Simulation summary

AM05 run on ordered In₀.₅Al₀.₅P₀.₁₂₅As₀.₈₇₅ (R3m) (remark: doubtful: it includes the strain energy of another functional's geometry) finished: formation enthalpy = -0.29 eV/atom
SevenNet-0 (machine-learned potential) run on CdLaLuSiO₆ (R3) finished: formation enthalpy = -2.77 eV/atom